Computed values

(001)-oriented tetragonal RhIrLa$_2$B$_2$N$_2$ surface (P$\bar{4}$m2), slab thickness = 22.5 Å; r²SCAN; DOS within ~0.2 eV of E$_F$ 0.219 states/eV per atom